DFT results

## a-InGaZnO$_{4}$ (low density, 5.53 g/cc), O atom (bonded to 3 In and 1 Ga; 3.01 Å from the defect) at interstitial H (charge +1; as a hydroxyl; nearest metals Ga at 2.3 Å, In at 2.8 Å, In at 2.9 Å, In at 3.2 Å and In at 3.3 Å)
LAK on r²SCAN geometries results
remark: such values missed their lab check; a learned potential made the glass
¹⁷O C_Q: 2.64 MHz